Formula	Symmetry	Functional	Result
fluorite-type MgF2	-	GGA-PBEsol	highest zone-centre vibration of the computed cell 472.4 cm⁻¹
Bi2O2Te	#69	MACE-MPA-0 (machine-learned potential)	highest zone-centre vibration of the computed cell 438.1 cm⁻¹
ordered Mg0.25Zn0.75F2	#71	r²SCAN	highest zone-centre vibration of the computed cell 522.4 cm⁻¹; energy of mixing from MgF2 and ZnF2 in the P42/mnm structure 1.358 meV/atom
Sr3AsBr3	Pm-3m	GGA-PBEsol	highest zone-centre vibration of the computed cell 150.8 cm⁻¹; Poisson's ratio (Hill average) 0.243; longitudinal speed of sound in a polycrystal 3.825 km/s; transverse speed of sound in a polycrystal 2.229 km/s; elastic Debye temperature 227.9 K